binary-encounter-Bethe (BEB) theory on G0W0 levels//ωB97X-D3(BJ) run on gaseous MoH2F, name: fluorodihydridomolybdenum (remark: not checked against measurements) finished: electron-impact ionization rate coefficient (Maxwellian electrons, kT = 2 eV) = 2.6e-16 m³/s, electron-impact ionization rate coefficient (Maxwellian electrons, kT = 3 eV) = 2e-15 m³/s, electron-impact ionization rate coefficient (Maxwellian electrons, kT = 5 eV) = 1.2e-14 m³/s, electron-impact ionization rate coefficient (Maxwellian electrons, kT = 10 eV) = 5.8e-14 m³/s
hybrid DFT (HSE06) run on HfO2 [Pca21], F on O's site next to N on O's site, charge +1, spin 1/2, on the O site with 3 Hf at a mean 2.10 Å and the O site with 3 Hf at a mean 2.10 Å, about C1 symmetry, nucleus: F with 3 Hf at 2.13 to 2.34 Å, part of the defect, 2.86 Å from the atom with the most spin (remark: the electron may be partly the host's own; in a test radical the isotropic part was over 25% off the all-electron value) finished: isotropic ¹⁹F hyperfine coupling a = -7.34 MHz, axial ¹⁹F hyperfine coupling b (A∥ = a + 2b) = 1.86 MHz
r2SCAN+rVV10 run on InGaZnO4 (amorphous), reaction Ga-O + CH3OH → Ga-OCH3 + H-O of one molecule with one Ga-O bond, typical Ga–O bond 1.86 Å, attacked Ga with 5 O, leaving O bonded to 2 Ga, 1 In and 1 Zn, angles to the bond 91°, 100° and 158° (remark: this method missed its lab check on reaction energies; a learned potential made the glass; other bonds change too; the search is unsure in glasses with a metal; the attacked bond doesn't fully break; includes a lasting rearrangement of the glass) finished: reaction energy (from the free gas and the empty glass, negative if favourable) = 1.83 eV
harmonic transition-state theory on optB88-vdW//rev-vdW-DF2 run on reaction Al(CH3CH(CH2)CH3)2* → Al(CH3CH(CH2)CH3)* + CH3CH(CH2)CH3* on Al/Cu-terminated η2-CuAl(001) (axes b < c < a) (remark: the same calculation in rev-vdW-DF2 missed its lab check on barriers) finished: log10 of the forward rate constant in s⁻¹ (200 °C) = 10.6, log10 of the forward rate constant in s⁻¹ (300 °C) = 11.0, log10 of the forward rate constant in s⁻¹ (400 °C) = 11.3, log10 of the backward rate constant in s⁻¹ (300 °C, per site at unit coverages) = 7.7
r2SCAN + T-matrix and Boltzmann transport run on diamond cubic Si [#227], substitutional I atom, q = +2, S = 1/2, n_def = 1 × 10²⁰ cm⁻³, no scattering by free electrons or holes (remark: this method missed its lab check on dopants that give free carriers; leaves out scattering by the defect's spin or reorientation) finished: reduction of the lattice thermal conductivity at 300 K = 67 %, added thermal resistivity at 300 K = 12 m K/kW
rev-vdW-DF2 run on cyclo[CH(SiCl2)CHCHCHCH] adsorbate on the Si-terminated (110) surface of Mo5Si3 finished: net Bader charge on the adsorbate = -1.43 e, work function change on adsorption (one adsorbate per 1.01 nm²) = -0.26 eV, highest harmonic wavenumber of the adsorbate = 3106 cm-1
hybrid DFT (HSE06) run on oxygen vacancy in 1:1:4 amorphous In-Ga-Zn oxide (In:Ga:Zn cation ratio), E_F = E_CBM, μ = ½E(O2) (remark: a learned potential made the glass; not checked against measurements) finished: standard deviation over samples of the formation energy at the most stable site (charge +2) = 0.18 eV
DFT (r2SCAN) run on amorphous indium zinc oxide with an atomic In:Zn ratio of 1:2, Zn atom (bonded to 4 O at 1.95 to 2.03 Å) (the lower in coupling of 2 such), pristine structure from quench run 3 (remark: such values missed their lab check; a learned potential made the glass) finished: quadrupole coupling C_Q of ⁶⁷Zn = 14.8 MHz, field-gradient asymmetry η = 0.77